DFT results

formula; space group; theory; net magnetic moment μ [μB/atom]
Zr₂ScIr₆Co₃; No. 12; r2SCAN+rVV10; 0.59